Relaxed structures from a DFT study of interstitial O near the interface of Hf0.5Zr0.5O2/SiO2 on Si(001)

They can include metastable forms and reference structures, such as a clean host or a free molecule. Learned potentials proposed many of the starting structures, and made any amorphous part.

A periodic cell (H4Hf17O131Si122Zr16), relaxed in HSE06:
290
Lattice="10.8885 0 0 0 10.8885 0 1.0861 -0.355 38.0228" pbc="T T T"
O 2.867 2.714 0.163
O 8.331 8.104 0.225
Si 4.04 3.842 0.299
Si 9.471 9.259 0.279
Si 1.605 1.718 0.424
Si 2.016 7.048 0.385
Si 4.116 9.385 0.443
Si 7.212 6.964 0.508
Si 7.515 1.79 0.586
Si 9.184 3.562 0.632
Si 2.834 0.045 1.633
Si 0.251 8.137 1.555
Si 8.488 0.007 1.725
Si 5.679 2.77 1.669
Si 3.033 5.452 1.725
Si 8.313 5.375 1.812
Si 5.643 8.182 1.757
Si 0.111 2.747 1.862
Si 4.279 1.368 2.991
Si 9.793 6.782 3.007
Si 1.537 9.519 3.011
Si 1.568 4.145 3.077
Si 4.35 6.788 3.136
Si 7.043 9.56 3.059
Si 9.791 1.279 3.201
Si 6.932 4.092 3.171
Si 5.636 0.013 4.392
Si 2.934 2.728 4.386
Si 8.356 2.692 4.444
Si 0.221 5.474 4.446
Si 2.92 8.175 4.392
Si 8.412 8.152 4.378
Si 5.649 5.453 4.545
Si 0.262 10.821 4.503
Si 6.988 1.348 5.787
Si 1.612 1.358 5.795
Si 4.257 4.066 5.813
Si 9.74 4.075 5.78
Si 1.575 6.83 5.787
Si 7.065 6.822 5.812
Si 4.292 9.527 5.769
Si 9.741 9.482 5.805
Si 8.367 -0.019 7.119
Si 0.219 2.712 7.137
Si 5.643 2.712 7.144
Si 2.914 5.456 7.141
Si 5.667 8.175 7.143
Si 2.957 0.001 7.164
Si 8.399 5.432 7.167
Si 0.212 8.141 7.169
Si 9.722 1.344 8.481
Si 4.319 1.361 8.529
Si 1.566 4.097 8.497
Si 7.007 4.064 8.502
Si 4.299 6.793 8.496
Si 9.752 6.787 8.542
Si 1.576 9.512 8.503
Si 7.033 9.531 8.508
Si 11.061 -0.039 9.832
Si 2.957 2.764 9.841
Si 5.699 0.008 9.874
Si 8.354 2.689 9.859
Si 5.652 5.425 9.861
Si 11.102 5.42 9.892
Si 2.955 8.163 9.86
Si 8.374 8.159 9.876
Si 1.563 1.362 11.079
Si 9.692 4.06 11.21
Si 1.59 6.8 11.22
Si 6.996 6.794 11.216
Si 4.357 9.518 11.201
Si 7.031 1.342 11.294
Si 4.323 4.082 11.273
Si 9.71 9.518 11.267
Si 2.971 0.069 12.404
Si 11.066 2.629 12.453
Si 8.338 5.441 12.576
Si 2.973 5.492 12.602
Si 5.69 8.158 12.62
Si 11.109 8.15 12.575
Si 8.334 -0.059 12.698
Si 5.681 2.711 12.666
Si 1.542 4.023 13.721
Si 1.673 9.579 13.738
Si 4.282 1.292 13.937
Si 9.784 1.293 13.948
Si 9.727 6.796 13.93
Si 7.015 4.107 14.039
Si 4.275 6.889 14.035
Si 7.002 9.455 14.143
Si 2.629 2.495 15.082
Si 10.936 5.164 15.065
Si 0.571 0.147 15.168
Si 8.725 2.949 15.199
Si 3.292 8.73 15.191
Si 5.095 10.367 15.226
Si 5.855 5.752 15.337
Si 8.238 7.834 15.459
O 1.562 1.37 15.581
O 9.847 4.063 15.664
O 7.063 6.753 15.791
H 0.834 5.793 16.146
O 8.158 2.203 16.538
O 3.033 3.256 16.458
H 5.372 -0.104 16.63
O 2.505 8.563 16.65
O 11.268 10.23 16.584
O 5.091 5.399 16.735
O 8.93 8.138 16.926
Si 1.354 9.319 17.528
O 6.445 3.563 17.918
O 10.011 5.953 17.943
Si 7.833 2.744 18.027
Si 2.534 3.36 17.993
O 1.027 4.002 18.07
Si 5.271 4.647 18.147
Si 9.796 7.543 18.175
O 11.251 8.252 18.232
O 9.183 3.532 18.498
Si 10.467 4.546 18.623
O 2.144 10.191 18.646
O 2.515 1.908 18.674
O 3.79 4.178 18.651
O 7.424 1.533 18.993
O 5.883 5.581 19.321
Si 2.054 0.647 19.555
O 9.014 7.784 19.601
O 11.369 0.833 19.894
O 6.414 10.101 19.925
Si 7.39 0.492 20.21
O 10.707 4.853 20.182
O 8.94 -0.022 20.31
Si 6.329 5.269 20.847
O 2.89 0.584 20.927
Si 10.199 0.721 20.958
O 7.793 4.689 21.162
Si 9.191 8.099 21.186
O 9.632 2.298 21.282
Hf 5.911 8.851 21.343
O 5.256 4.217 21.496
O 6.288 6.75 21.525
O 10.414 9.02 21.517
O 7.046 1.135 21.641
O 3.222 5.801 21.741
Zr 9.731 4.63 21.817
O 4.08 8.285 21.969
O 7.829 8.663 21.978
O 9.33 6.717 22.091
O 2.834 3.184 22.247
O 10.482 2.788 22.337
Si 3.868 4.412 22.265
O 1.5 7.721 22.25
O 10.692 0.328 22.447
Si 2.966 7.218 22.457
O 5.323 10.327 22.632
Hf 3.133 1.075 22.834
O 11.33 4.989 23.211
Zr 11.523 9.277 23.187
Zr 7.576 6.702 23.345
O 2.503 10.017 23.334
Hf 6.569 0.881 23.557
O 4.892 1.986 23.61
O 1.573 1.81 23.805
O 3.827 4.64 23.917
O 6.465 5.083 23.865
O 8.404 2.013 23.997
O 8.856 4.951 23.961
Hf 10.42 1.56 24.135
O 3.321 7.243 24.122
O 5.859 7.666 24.085
Hf 1.807 3.87 24.213
Zr 4.401 9.24 24.18
O 11.462 7.88 24.748
Zr 10.432 6.084 24.794
O 8.703 7.501 24.827
O 10.68 10.595 24.845
O 6.244 10.195 24.918
Zr 7.51 3.668 25.04
Hf 5.033 5.974 25.039
O 3.716 0.358 25.104
O 11.002 3.164 25.326
O 6.579 1.727 25.554
O 1.383 5.521 25.55
Zr 4.54 2.251 25.754
O 2.704 3.05 25.945
O 5.593 4.065 25.966
Hf 2.147 7.35 26.089
O 3.7 8.816 26.096
O 6.697 6.318 26.378
O 3.773 6.087 26.584
O 8.61 9.791 26.586
O 9.772 6.05 26.678
Zr 6.811 -0.214 26.797
Hf 8.297 7.622 26.839
O 1.457 0.818 26.931
O 7.993 3.784 26.942
Hf 10.525 10.441 26.878
O 9.929 1.496 27.047
O 1.281 9.154 26.966
Zr 3.018 10.515 26.978
Hf 0.953 2.766 27.223
O 4.712 0.931 27.383
O 6.514 8.841 27.622
Zr 6.509 4.96 27.936
O 1.917 6.917 28.139
O 9.97 7.979 28.102
O 7.276 1.174 28.218
O 10.389 3.953 28.258
Hf 8.88 2.528 28.426
O 2.262 3.803 28.397
O 4.926 3.699 28.502
Zr 3.372 5.513 28.571
O 8.022 6.212 28.609
Hf 9.954 5.901 28.814
O 5.22 6.434 28.922
O 2.776 9.755 28.962
O 10.618 10.375 28.955
Zr 0.83 8.545 29.072
Zr 5.615 1.921 29.255
O 0.921 1.908 29.432
O 7.314 3.492 29.458
Hf 5.789 8.364 29.462
O 5.421 10.502 29.699
O 3.75 1.538 29.956
O 11.062 6.964 30.196
O 9.258 1.897 30.318
Hf 2.367 2.991 30.285
O 2.917 5.115 30.455
O 7.394 8.244 30.459
Hf 3.635 10.4 30.595
Zr 10.893 0.527 30.667
O 9.558 4.681 30.83
O 4.437 8.512 30.975
O 0.895 9.387 30.981
O 5.853 2.543 31.318
Zr 7.931 3.277 31.468
O 1.984 0.884 31.677
O 1.068 3.712 31.734
Si 10.593 4.523 32.049
Si 7.728 8.447 32.022
O 3.513 3.399 32.152
O 7.094 4.969 32.169
Hf 11.172 7.888 32.233
O 2.416 7.237 32.34
O 9.186 7.89 32.287
O 9.892 0.158 32.374
O 7.483 9.995 32.391
Si 4.845 2.626 32.597
Zr 2.527 5.207 32.555
O 7.819 1.747 32.705
O 11.245 5.839 32.702
O 3.233 9.868 32.772
O 6.531 7.633 32.851
Si 8.417 0.289 33.011
O 4.283 1.141 32.966
O 4.762 5.99 33.045
Hf 4.077 7.983 33.037
Si 2.771 0.503 33.069
O 9.801 3.617 33.17
Si 6.407 5.983 33.188
O 5.441 3.334 33.94
O 11.199 8.735 34.027
O 1.946 0.806 34.388
O 2.459 5.252 34.508
O 8.263 0.101 34.629
O 7.215 5.871 34.598
Si 10.01 3.456 34.826
O 3.438 7.662 34.9
O 11.531 2.898 35.179
O 8.818 2.523 35.347
O 9.284 7.476 35.348
O 3.501 2.55 35.426
O 9.652 4.924 35.387
Si 1.975 1.962 35.535
Si 5.124 2.812 35.467
Si 2.472 6.503 35.532
Si 10.772 8.159 35.461
O 6.219 1.598 35.609
Si 8.507 6.075 35.573
Si 7.829 1.269 35.653
O 11.855 7.018 35.827
O 5.445 3.807 36.72
O 10.814 9.232 36.709
O 1.891 1.26 36.993
O 2.898 5.924 36.99
O 7.88 6.008 37.069
O 8.168 0.809 37.152
H 10.743 3.623 37.319
H 5.851 9.602 37.256
O 4.116 7.902 37.995

A periodic cell (H4Hf17O131Si122Zr16, charge -2), relaxed in HSE06:
290
Lattice="10.8885 0 0 0 10.8885 0 1.0861 -0.355 38.0228" pbc="T T T"
O 2.877 2.716 0.217
Si 4.052 3.843 0.303
O 8.335 8.11 0.259
Si 9.482 9.259 0.263
Si 1.616 1.715 0.441
Si 2.024 7.046 0.37
Si 4.128 9.389 0.45
Si 7.216 6.966 0.506
Si 7.523 1.785 0.58
Si 9.193 3.562 0.639
Si 0.261 8.137 1.546
Si 2.847 0.045 1.646
Si 8.503 0.007 1.721
Si 5.693 2.772 1.672
Si 3.041 5.457 1.724
Si 8.319 5.375 1.815
Si 5.652 8.184 1.765
Si 0.118 2.746 1.874
Si 4.292 1.371 2.997
Si 9.803 6.786 3.003
Si 1.543 9.516 3.011
Si 1.578 4.149 3.078
Si 4.354 6.79 3.139
Si 7.055 9.564 3.059
Si 9.796 1.278 3.207
Si 6.941 4.093 3.175
Si 5.648 0.015 4.396
Si 2.943 2.731 4.388
Si 8.364 2.693 4.449
Si 0.228 5.478 4.446
Si 2.926 8.176 4.396
Si 8.421 8.154 4.377
Si 5.655 5.455 4.546
Si 0.27 10.82 4.505
Si 1.619 1.359 5.795
Si 6.996 1.35 5.793
Si 4.263 4.07 5.816
Si 9.748 4.078 5.781
Si 1.581 6.831 5.79
Si 7.072 6.824 5.811
Si 4.3 9.529 5.771
Si 9.749 9.483 5.807
Si 8.375 -0.017 7.123
Si 0.226 2.713 7.138
Si 5.649 2.716 7.147
Si 2.92 5.46 7.145
Si 5.674 8.177 7.144
Si 2.964 0.004 7.164
Si 8.405 5.434 7.167
Si 0.219 8.143 7.171
Si 9.728 1.347 8.485
Si 4.325 1.364 8.53
Si 1.572 4.099 8.498
Si 7.012 4.068 8.504
Si 4.307 6.796 8.501
Si 9.757 6.789 8.542
Si 1.583 9.514 8.504
Si 7.04 9.532 8.511
Si 11.068 -0.038 9.834
Si 2.966 2.769 9.841
Si 5.704 0.01 9.873
Si 8.357 2.693 9.861
Si 5.66 5.429 9.867
Si 11.106 5.422 9.892
Si 2.961 8.167 9.864
Si 8.378 8.156 9.88
Si 1.572 1.365 11.075
Si 9.691 4.068 11.21
Si 1.595 6.801 11.219
Si 7.002 6.795 11.229
Si 4.366 9.522 11.204
Si 7.032 1.345 11.295
Si 4.329 4.087 11.278
Si 9.715 9.516 11.266
Si 2.981 0.077 12.403
Si 11.07 2.634 12.439
Si 8.343 5.441 12.594
Si 2.977 5.498 12.604
Si 11.114 8.148 12.576
Si 5.693 8.162 12.63
Si 8.334 -0.062 12.691
Si 5.684 2.716 12.673
Si 1.541 4.026 13.708
Si 1.68 9.584 13.724
Si 4.28 1.301 13.946
Si 9.786 1.296 13.922
Si 9.737 6.801 13.944
Si 4.272 6.897 14.045
Si 7.015 4.104 14.056
Si 7.01 9.458 14.151
Si 0.56 0.146 15.146
Si 2.617 2.506 15.087
Si 10.946 5.162 15.073
Si 8.729 2.928 15.202
Si 3.286 8.748 15.2
Si 5.1 10.376 15.229
Si 5.85 5.753 15.349
Si 8.25 7.841 15.481
O 1.557 1.363 15.552
O 9.854 4.049 15.618
O 7.066 6.759 15.751
H 0.859 5.777 16.147
O 2.989 3.298 16.439
O 8.193 2.14 16.515
O 11.225 10.209 16.531
H 5.382 -0.094 16.629
O 2.494 8.607 16.643
O 5.091 5.433 16.744
O 8.917 8.134 16.94
Si 1.315 9.341 17.526
O 6.406 3.496 17.743
O 10.016 5.946 17.899
Si 7.812 2.713 18.001
Si 2.51 3.376 17.999
O 1 4 18.072
Si 5.287 4.598 18.125
Si 9.794 7.521 18.198
O 11.246 8.237 18.193
O 9.123 3.581 18.41
O 2.552 1.909 18.628
O 3.788 4.193 18.618
O 2.051 10.247 18.623
Si 10.432 4.549 18.659
O 7.354 1.522 18.955
O 5.993 5.441 19.298
Si 1.968 0.71 19.549
O 9.039 7.759 19.615
O 11.307 1.026 19.806
O 6.442 10.079 19.91
Si 7.416 0.483 20.2
O 10.669 4.893 20.186
O 8.969 0.029 20.281
O 2.802 0.569 20.902
Si 10.1 1.048 20.887
Si 6.304 5.211 20.878
O 9.456 2.503 21.014
Si 9.198 8.031 21.227
Hf 5.906 8.839 21.339
O 7.739 4.737 21.382
O 5.182 4.182 21.462
O 6.184 6.72 21.473
O 7.014 1.117 21.619
O 10.345 9.023 21.589
O 3.18 5.788 21.731
Zr 9.804 4.351 21.873
O 4.081 8.262 21.959
O 7.797 8.572 21.958
O 9.339 6.648 22.091
O 2.787 3.147 22.193
O 1.518 7.815 22.176
O 10.666 0.473 22.326
Si 3.803 4.384 22.257
Si 2.937 7.217 22.437
O 5.316 10.313 22.619
Hf 3.14 1.058 22.816
O 10.988 3.054 22.853
Zr 11.536 9.357 23.138
O 11.407 5.309 23.165
Zr 7.562 6.559 23.213
O 2.568 10.001 23.337
Hf 6.565 0.868 23.535
O 4.885 1.979 23.591
O 3.777 4.591 23.904
O 6.442 4.998 23.889
Hf 10.441 1.6 24.047
O 1.725 1.66 23.973
O 8.402 2.011 23.966
O 8.881 4.875 23.96
O 5.829 7.585 24.04
Hf 1.618 3.837 24.103
O 3.281 7.217 24.105
Zr 4.416 9.199 24.172
Zr 10.412 6.177 24.676
O 11.46 7.956 24.704
O 8.614 7.455 24.753
O 10.717 10.593 24.802
O 6.314 10.151 24.867
Zr 7.527 3.635 25.035
Hf 4.997 5.932 25.009
O 3.824 0.296 25.152
O 10.993 3.136 25.401
O 6.57 1.706 25.536
O 1.3 5.546 25.552
Zr 4.477 2.284 25.695
O 2.679 3.082 25.96
O 5.584 4.042 26.008
Hf 2.114 7.328 26.046
O 3.703 8.776 26.089
O 6.646 6.328 26.389
O 8.622 9.786 26.539
O 3.744 6.061 26.573
O 9.724 6.09 26.629
Zr 6.847 -0.189 26.73
Hf 8.27 7.609 26.753
Hf 10.55 10.434 26.81
O 1.479 0.799 26.953
O 7.981 3.778 26.957
O 1.295 9.146 26.957
Zr 3.053 10.501 26.953
O 9.933 1.466 27.09
Hf 0.975 2.756 27.199
O 4.674 1.016 27.41
O 6.496 8.89 27.607
Zr 6.49 4.967 27.923
O 1.876 6.897 28.13
O 9.971 7.998 28.061
O 7.262 1.174 28.207
O 10.383 3.959 28.263
Hf 8.88 2.531 28.406
O 2.247 3.815 28.425
O 4.901 3.75 28.569
Zr 3.359 5.526 28.55
O 8.017 6.202 28.601
Hf 9.955 5.928 28.713
O 5.193 6.475 28.919
O 10.631 10.371 28.94
Zr 11.711 8.549 29.034
O 2.795 9.722 28.956
Zr 5.589 1.921 29.211
Hf 5.783 8.393 29.429
O 0.924 1.906 29.478
O 7.293 3.473 29.462
O 5.395 10.51 29.71
O 3.739 1.537 29.994
O 11.017 6.98 30.188
O 9.237 1.873 30.317
Hf 2.373 3.002 30.283
O 2.901 5.143 30.472
O 7.382 8.268 30.453
Zr 10.881 0.519 30.637
Hf 3.607 10.395 30.586
O 9.537 4.627 30.887
O 4.447 8.519 30.995
O 0.92 9.383 30.97
O 5.854 2.516 31.336
Zr 7.918 3.258 31.432
O 1.983 0.866 31.71
O 1.08 3.706 31.76
Si 7.718 8.461 32.011
Si 10.594 4.5 32.074
O 3.525 3.413 32.165
O 7.094 4.955 32.185
Hf 11.158 7.878 32.177
O 2.409 7.246 32.348
O 9.175 7.91 32.297
O 9.896 0.137 32.379
O 7.468 10.004 32.412
Zr 2.52 5.213 32.527
Si 4.847 2.626 32.601
O 7.843 1.762 32.743
O 11.24 5.837 32.701
O 3.255 9.87 32.814
O 6.537 7.632 32.855
Si 8.427 0.292 33.007
O 4.274 1.165 33.039
Hf 4.083 7.985 33.009
Si 2.775 0.5 33.088
O 4.768 5.992 33.062
O 9.856 3.601 33.239
Si 6.412 5.983 33.181
O 5.443 3.338 33.956
O 11.21 8.709 34.014
O 1.953 0.803 34.42
O 2.454 5.247 34.511
O 8.283 0.099 34.64
O 7.225 5.872 34.606
Si 10.035 3.454 34.867
O 3.453 7.666 34.912
O 11.55 2.897 35.261
O 8.849 2.519 35.415
O 9.659 4.916 35.447
O 9.297 7.468 35.375
Si 10.791 8.147 35.441
O 3.517 2.543 35.487
Si 5.137 2.81 35.467
Si 2.487 6.504 35.513
O 6.238 1.603 35.637
Si 1.992 1.953 35.558
Si 8.512 6.071 35.574
Si 7.847 1.265 35.654
O 11.875 7.026 35.864
O 5.456 3.801 36.737
O 10.814 9.23 36.703
O 1.91 1.24 37.023
O 2.918 5.921 36.986
O 7.873 6.021 37.078
O 8.166 0.787 37.166
H 10.777 3.643 37.346
H 5.864 9.61 37.268
O 4.125 7.909 38.016

A periodic cell (H4Hf17O131Si122Zr16, charge -1, net moment 1 μB), relaxed in HSE06:
290
Lattice="10.8885 0 0 0 10.8885 0 1.0861 -0.355 38.0228" pbc="T T T"
O 3.042 8.266 0.001
O 2.876 2.723 0.24
Si 4.053 3.847 0.291
O 8.336 8.116 0.281
Si 9.483 9.261 0.25
Si 1.615 1.717 0.433
Si 2.027 7.046 0.354
Si 4.133 9.393 0.439
Si 7.218 6.966 0.497
Si 7.527 1.787 0.565
Si 9.199 3.566 0.627
Si 0.265 8.139 1.546
Si 2.852 0.048 1.645
Si 8.505 0.012 1.721
Si 5.697 2.774 1.671
Si 3.042 5.459 1.726
Si 8.323 5.375 1.813
Si 5.655 8.188 1.764
Si 0.116 2.749 1.875
Si 4.295 1.375 2.991
Si 9.806 6.788 2.996
Si 1.546 9.519 3.005
Si 1.58 4.151 3.071
Si 4.354 6.795 3.133
Si 7.058 9.567 3.052
Si 9.796 1.282 3.205
Si 6.943 4.096 3.171
Si 5.651 0.018 4.396
Si 2.945 2.733 4.39
Si 0.229 5.479 4.447
Si 2.927 8.18 4.399
Si 8.424 8.156 4.378
Si 8.365 2.697 4.454
Si 5.655 5.457 4.546
Si 0.271 10.822 4.504
Si 1.619 1.361 5.792
Si 6.998 1.352 5.792
Si 4.265 4.072 5.813
Si 9.75 4.081 5.78
Si 1.583 6.833 5.787
Si 7.073 6.826 5.807
Si 4.302 9.533 5.767
Si 9.751 9.485 5.804
Si 8.377 -0.016 7.127
Si 0.227 2.715 7.143
Si 2.922 5.461 7.149
Si 5.675 8.179 7.147
Si 2.965 0.006 7.167
Si 5.651 2.718 7.151
Si 8.405 5.436 7.171
Si 0.22 8.145 7.175
Si 9.729 1.349 8.485
Si 4.325 1.366 8.529
Si 1.573 4.101 8.498
Si 7.013 4.07 8.505
Si 4.309 6.798 8.5
Si 9.757 6.792 8.541
Si 1.584 9.517 8.503
Si 7.04 9.532 8.511
Si 11.068 -0.036 9.84
Si 2.966 2.771 9.848
Si 5.704 0.012 9.879
Si 8.358 2.694 9.87
Si 5.661 5.431 9.875
Si 11.107 5.425 9.897
Si 2.962 8.17 9.869
Si 8.378 8.157 9.887
Si 1.573 1.365 11.078
Si 9.693 4.072 11.211
Si 1.596 6.804 11.219
Si 7.003 6.797 11.232
Si 4.368 9.521 11.205
Si 7.032 1.346 11.298
Si 4.33 4.087 11.281
Si 9.714 9.518 11.268
Si 2.981 0.078 12.418
Si 11.071 2.636 12.452
Si 8.345 5.442 12.608
Si 2.977 5.5 12.611
Si 11.112 8.147 12.584
Si 5.694 8.164 12.643
Si 8.332 -0.063 12.7
Si 5.685 2.717 12.683
Si 1.539 4.034 13.712
Si 1.682 9.578 13.726
Si 9.787 1.294 13.923
Si 4.283 1.302 13.954
Si 9.74 6.801 13.951
Si 4.269 6.9 14.046
Si 7.016 4.104 14.059
Si 7.008 9.461 14.159
Si 2.615 2.514 15.1
Si 10.951 5.165 15.096
Si 0.561 0.142 15.162
Si 8.73 2.923 15.222
Si 3.286 8.749 15.218
Si 5.103 10.383 15.248
Si 5.847 5.753 15.367
O 1.555 1.365 15.54
Si 8.254 7.842 15.497
O 9.859 4.044 15.612
O 7.067 6.76 15.742
H 0.87 5.778 16.165
O 2.982 3.307 16.444
O 8.187 2.135 16.521
O 11.232 10.201 16.536
H 5.392 -0.087 16.646
O 2.489 8.595 16.646
O 5.083 5.438 16.75
O 8.921 8.137 16.945
Si 1.317 9.335 17.545
O 6.402 3.502 17.728
O 10.014 5.944 17.885
Si 7.803 2.714 18.014
Si 2.503 3.377 18.013
O 0.993 3.999 18.068
Si 5.285 4.598 18.137
Si 9.793 7.514 18.212
O 11.245 8.232 18.199
O 9.118 3.585 18.398
O 2.55 1.904 18.62
O 3.784 4.194 18.62
O 2.067 10.245 18.62
Si 10.426 4.551 18.666
O 7.335 1.526 18.958
O 5.995 5.442 19.299
Si 1.975 0.707 19.556
O 9.031 7.753 19.616
O 11.311 1.011 19.799
O 6.44 10.075 19.904
Si 7.414 0.477 20.2
O 10.664 4.907 20.183
O 8.969 0.032 20.259
O 2.813 0.569 20.901
Si 10.099 1.045 20.879
Si 6.309 5.21 20.884
O 9.466 2.506 20.99
Si 9.194 8.032 21.231
Hf 5.905 8.841 21.344
O 7.744 4.719 21.364
O 5.182 4.182 21.457
O 6.197 6.72 21.473
O 7.022 1.107 21.621
O 10.35 9.02 21.574
O 3.179 5.785 21.727
Zr 9.8 4.35 21.877
O 4.081 8.258 21.947
O 7.799 8.582 21.962
O 9.331 6.648 22.089
O 2.789 3.143 22.19
O 1.518 7.813 22.17
O 10.655 0.471 22.32
Si 3.803 4.382 22.256
Si 2.937 7.215 22.432
O 5.31 10.316 22.618
Hf 3.144 1.056 22.824
O 10.982 3.051 22.847
Zr 11.535 9.353 23.133
O 11.402 5.307 23.16
Zr 7.561 6.568 23.225
O 2.565 9.998 23.332
Hf 6.565 0.866 23.539
O 4.888 1.982 23.592
O 3.775 4.59 23.901
O 6.442 5.001 23.883
Hf 10.439 1.597 24.044
O 1.72 1.659 23.968
O 8.4 2.014 23.961
O 8.879 4.878 23.957
O 5.828 7.589 24.037
Hf 1.616 3.836 24.098
O 3.282 7.218 24.101
Zr 4.413 9.2 24.172
Zr 10.413 6.176 24.676
O 11.46 7.954 24.699
O 8.618 7.461 24.755
O 10.715 10.59 24.797
O 6.309 10.151 24.868
Zr 7.525 3.636 25.032
Hf 4.994 5.932 25.005
O 3.818 0.298 25.143
O 10.991 3.137 25.395
O 6.571 1.704 25.537
O 1.3 5.544 25.547
Zr 4.476 2.286 25.695
O 2.677 3.081 25.955
O 5.583 4.043 26.003
Hf 2.112 7.328 26.042
O 3.702 8.777 26.087
O 6.647 6.326 26.384
O 8.62 9.787 26.537
O 3.744 6.062 26.571
O 9.723 6.088 26.628
Zr 6.845 -0.191 26.731
Hf 8.269 7.613 26.754
Hf 10.548 10.435 26.805
Zr 3.049 10.502 26.948
O 1.476 0.8 26.951
O 7.978 3.777 26.955
O 1.293 9.146 26.953
O 9.931 1.467 27.085
Hf 0.972 2.757 27.193
O 4.671 1.013 27.406
O 6.501 8.883 27.606
Zr 6.489 4.968 27.919
O 1.871 6.895 28.126
O 9.969 7.998 28.059
O 7.26 1.172 28.207
O 10.381 3.957 28.264
Hf 8.877 2.53 28.401
O 2.245 3.814 28.423
Zr 3.356 5.526 28.544
O 4.899 3.747 28.563
O 8.016 6.201 28.6
Hf 9.954 5.926 28.707
O 5.191 6.472 28.917
O 10.629 10.37 28.937
Zr 11.709 8.549 29.028
O 2.791 9.72 28.951
Zr 5.586 1.921 29.205
Hf 5.785 8.389 29.426
O 0.921 1.904 29.479
O 7.29 3.471 29.46
O 5.391 10.502 29.703
O 3.739 1.534 29.994
O 11.013 6.98 30.187
O 9.232 1.869 30.316
Hf 2.372 2.999 30.279
O 2.9 5.143 30.47
O 7.383 8.266 30.454
Zr 10.878 0.518 30.632
Hf 3.604 10.39 30.579
O 9.534 4.621 30.894
O 4.446 8.515 30.995
O 0.922 9.382 30.966
O 5.855 2.508 31.335
Zr 7.917 3.254 31.426
O 1.984 0.865 31.711
O 1.082 3.704 31.761
Si 7.718 8.462 32.011
Si 10.596 4.496 32.076
O 3.525 3.412 32.164
O 7.093 4.949 32.188
Hf 11.156 7.874 32.163
O 2.408 7.245 32.349
O 9.174 7.912 32.305
O 9.896 0.134 32.379
O 7.465 10.004 32.414
Zr 2.521 5.213 32.517
Si 4.847 2.624 32.596
O 11.24 5.835 32.701
O 7.845 1.764 32.754
O 3.259 9.87 32.817
O 6.537 7.63 32.855
Si 8.428 0.291 33.003
Hf 4.085 7.985 33
Si 2.777 0.498 33.086
O 4.274 1.169 33.053
O 4.767 5.99 33.063
O 9.864 3.597 33.247
Si 6.41 5.981 33.177
O 5.443 3.339 33.954
O 11.218 8.703 34.012
O 1.954 0.802 34.421
O 2.45 5.242 34.511
O 8.287 0.095 34.641
O 7.226 5.871 34.606
Si 10.039 3.453 34.869
O 3.457 7.665 34.916
O 11.553 2.898 35.276
O 8.858 2.517 35.433
O 9.301 7.466 35.386
Si 10.798 8.141 35.433
O 3.52 2.54 35.504
Si 5.138 2.808 35.457
O 9.66 4.912 35.459
Si 2.489 6.503 35.501
Si 7.85 1.264 35.645
O 6.242 1.607 35.644
Si 1.994 1.953 35.552
Si 8.513 6.069 35.565
O 11.881 7.029 35.88
O 5.457 3.801 36.735
O 10.814 9.23 36.7
O 1.911 1.239 37.026
O 2.924 5.916 36.982
O 7.873 6.022 37.077
O 8.161 0.78 37.166
H 10.798 3.66 37.346
H 5.869 9.613 37.258
